Simulation summary

- Rh<sub>2</sub>AlSc (Fm-3m): GGA-PBEsol formation energy -1.09 eV/atom
- AlMgCu<sub>6</sub> (Fm-3m): HSE formation energy -0.12 eV/atom
- strontium tin oxide (SrSnO<sub>3</sub>) (Cmcm): HSE formation energy -2.20 eV/atom
- ordered PbGe<sub>0.5</sub>Sn<sub>0.5</sub> (P3m1): r²SCAN formation energy 0.20 eV/atom
- In2GaAlSb3As (P1): PET-OMat-S+D3(BJ) (machine-learned potential) formation energy -0.09 eV/atom
- RuSi<sub>2</sub> (I4/mcm): HSE formation energy -0.39 eV/atom; vs expt.: RuSi2 (phase not stated): formation enthalpy = -16 kcal/mol, or -0.231 eV/atom (298 K)
- AlGa<sub>2</sub>PBi<sub>2</sub> (I-4m2): SevenNet-l3i5 (machine-learned potential) formation energy -0.04 eV/atom
- Au<sub>3</sub>La<sub>3</sub>Sb<sub>2</sub>AsH<sub>3</sub> (R3): r²SCAN formation energy -0.87 eV/atom
- AgHf (P2<sub>1</sub>/m): WC (remark: doubtful: it includes the strain energy of another functional's geometry) formation energy 0.05 eV/atom
- Zr<sub>2</sub>ScMgN (P4/mmm): r²SCAN formation energy -0.86 eV/atom
- AlSiS (R-3m): DFT-LDA formation energy -0.65 eV/atom
- CaPb3Te2Br4 (Pm): DFT-LDA (remark: doubtful: it includes the strain energy of another functional's geometry) formation energy -1.12 eV/atom
- YCo4Sn (Cmmm): r²SCAN formation energy -0.18 eV/atom
- hexagonal Pd<sub>2</sub>Ge: r2SCAN+SOC formation energy -0.52 eV/atom
- ScInOSe2 (P4/nmm): r2SCAN+D3(BJ)-ATM formation energy -1.87 eV/atom
- AuSc<sub>5</sub> (C2/m): GGA-PBEsol formation energy -0.25 eV/atom
- AlPt<sub>2</sub>TiCa (I-4m2): r2SCAN-L formation energy -0.95 eV/atom
- RhNaS<sub>2</sub> (R-3m): PET-OMat-S (machine-learned potential) formation energy -0.56 eV/atom
- Ir<sub>2</sub>Si<sub>3</sub> (P-3m1): PET-OMat-S (machine-learned potential) formation energy -0.41 eV/atom
- AlTlBa<sub>2</sub>O<sub>5</sub> (Imma): LAK (remark: doubtful: it includes the strain energy of another functional's geometry) formation energy -2.52 eV/atom
- Ag3BiSe4 (P-43m): DFT-LDA formation energy 0.06 eV/atom
- Rh<sub>2</sub>Al<sub>3</sub> (P-3m1): TM formation energy -0.74 eV/atom
- SnPt<sub>2</sub>HfCa (I-4m2): optB86b-vdW formation energy -0.85 eV/atom
- ordered Cd<sub>0.25</sub>Zn<sub>0.75</sub>Se<sub>0.5</sub>Te<sub>0.5</sub> (P3m1): DFT-LDA formation energy -0.47 eV/atom